First-principles data

ordered Hg0.5Cd0.5S in P4/mmm was studied in DFT (PBEsol), where its density of states within about 0.2 eV of the Fermi energy equals 0.267 states/eV per atom and its mean magnitude of the group velocity on the Fermi surface equals 5.370 10⁵ m/s.

MnFeNi in P3m1 (-1.5% uniaxial strain along [0001]) was studied in DFT (PBEsol), where its lattice constant a equals 2.434 Å, its c lattice constant equals 5.889 Å, its calculated density equals 9.312 g/cm^3, its mean NN distance equals 2.361 Å, its d_min(Ni–first shell) equals 2.434 Å and its longest Ni–neighbour distance in the first coordination sphere equals 2.461 Å.